DFT results

crystal	symmetry	theory	remark	formation energy [eV atom⁻¹]
TaNb2P3	I41md	revTPSS	doubtful: it includes the strain energy of another functional's geometry	-1.02
LuCu₄Au	F4̄3m, no. 216	WC	doubtful: it includes the strain energy of another functional's geometry	-0.36
Zr2TaSe4Te2	C2/m	r2SCAN+D3(BJ)	-	-1.14
ordered Zr₀.₅Ti₀.₅Si	P2₁/m, no. 11	HSE	doubtful: it includes the strain energy of another functional's geometry	-0.89